With HSE06, we obtain for HfS2 (P63mc) a calculated smallest direct gap of 2.804 eV.
Calculations on ZrRhAs (F-43m) with PET-OMat-S (machine-learned potential) yield a bulk modulus of 143 GPa.
Calculations on In3ScO6 (R-3) with r2SCAN+D3(BJ) yield a volume of 12.7 Å³ per atom.
With r2SCAN, we obtain for Mo3Mn3Ir3Si2Ge (Imm2) (remark: doubtful) a net moment of 0.52 μB per atom.
Calculations on KHBr2 (I4/mcm) with r2SCAN yield a volume of 27.7 Å³ per atom.
With PBEsol, we obtain for Ti2SnN (R-3m) a volume of 14.3 Å³ per atom.
With LDA, we obtain for Nb4ZnGaC2 (P-6m2) a volume of 14.1 Å³ per atom.
Calculations on CaAu2Sn2 (P21/m) with PET-OMat-S (machine-learned potential) yield a bulk modulus of 62 GPa.
Calculations on CoPS (Pmn21) (-2% uniaxial strain along [100]) with HSE06 yield a lattice constant a of 3.300 Å, a lattice constant b of 4.451 Å, a lattice constant c of 5.383 Å, a density of 5.123 g/cm³, a mean distance to the nearest neighbour of 2.172 Å and a shortest distance from P to its first shell of neighbours of 2.151 Å. In experiments on unstrained CoPS (pyrite-type derivative), the density is 5.08 g/cm³ (298 K, tetragonal, X-ray density).
Calculations on MgCdZn2S4 (I-42m) (-0.75% uniaxial strain along [110]) with r2SCAN yield a lattice constant a of 5.529 Å, a lattice constant c of 11.31 Å, a density of 3.800 g/cm³, a mean distance to the nearest neighbour of 2.382 Å, a shortest distance from Zn to its first shell of neighbours of 2.349 Å and a longest distance from Zn to its first shell of neighbours of 2.353 Å.
With PBEsol, we obtain for SiO2 (Cc) an elastic Debye temperature of 424.0 K. In the lab, SiO2 (quartz, P3121) shows a Debye temperature of 586 K (single crystal).
Calculations on ScCuSeTe (R-3m) with PBEsol yield a density of 5.610 g/cm³, a mean distance to the nearest neighbour of 2.588 Å, a lattice constant a of 4.017 Å, a lattice constant c of 40.03 Å and a mean distance from the Sc site to its 10 nearest neighbours of 3.262 Å.